With r2SCAN+rVV10, we obtain for monoclinic ZrGeF$_6$ (#13) an elastic constant (C46) of -4.3 GPa. With r2SCAN meta-GGA, we obtain for TiTaCr (Imma) a resistivity times mean free path along worst axis of 15.0 ×10⁻¹⁶ Ω m². Calculations on tetragonal AlPd$_6$Sb (#123) with HSE06 hybrid DFT yield a calculated band gap with spin-orbit coupling of 0.00 eV. With r2SCAN+U, we obtain for MgZnNiMnTi4O12 (P1) an electrons per atom (filled shells, Zn 3d) of 9.9, a band centre from the valence band top (filled shells, Zn 3d) of -5.35 eV, an electrons per atom (filled shells, Ni 3d) of 8.2, a band centre from the valence band top (filled shells, Ni 3d) of -3.42 eV, an electrons per atom (filled shells, Mn 3d) of 5.1 and a band centre from the valence band top (filled shells, Mn 3d) of -2.21 eV. With r2SCAN+U+rVV10 shifted to the HSE06 gap, we obtain for CeFeBr6 (P-31m) a calculated onset above band gap of 0.09 eV, an onset of direct absorption at 10 per μm of 2.40 eV, a direct absorption at 589 nm of 1.8 per μm and an efficiency of an ideal solar cell 0.5 μm thick by direct absorption of 19.1 %. With r2SCAN meta-GGA, we obtain for orthorhombic PuAg$_2$F$_6$ (#71) a distance to the next valence band of its spin of 0.04 eV. With r2SCAN+rVV10, we obtain for tetragonal BiSn$_4$Sb$_5$ (#139) a states at the Fermi level of 0.43 per eV per atom. Calculations on Sc2NiRh (P4/mmm) with r2SCAN meta-GGA yield an interband ε2 (3 eV) of 9.0 and an interband ε2 (5 eV) of 12. Calculations on LaRu2GeC (Cmcm) with r2SCAN meta-GGA yield an interband ε2 (0.5 eV) of 52, an interband ε2 (0.75 eV) of 30, an interband ε2 (1 eV) of 25, an interband ε2 (1.25 eV) of 26, an interband ε2 (1.5 eV) of 20 and an interband ε2 (2 eV) of 17. Calculations on tetragonal Co$_2$Hf$_2$Y (#139) with r2SCAN meta-GGA yield a plasma frequency of 3.57 eV, a rms Fermi velocity of 4.07 ×10⁵ m/s, a resistivity times mean free path of 16.5 ×10⁻¹⁶ Ω m², a lowest plasma frequency of 3.49 eV, a highest plasma frequency of 3.74 eV and a resistivity times mean free path along best axis of 14.3 ×10⁻¹⁶ Ω m². With r2SCAN meta-GGA, we obtain for monoclinic Pt$_8$Ru$_2$Ni (#12) a resistivity times mean free path along worst axis of 11.2 ×10⁻¹⁶ Ω m² and a spin polarisation of current of -6 %. With r2SCAN+U, we obtain for rhombohedral VRbFr$_2$F$_6$ (#166) an electrons per atom (filled shells, Rb 4p) of 6.0, a band centre from the valence band top (filled shells, Rb 4p) of -10.36 eV, an electrons per atom (filled shells, V 3d) of 2.9, a band centre from the valence band top (filled shells, V 3d) of -2.29 eV, an electrons per atom (filled shells, F 2p) of 5.7 and a band centre from the valence band top (filled shells, F 2p) of -4.42 eV.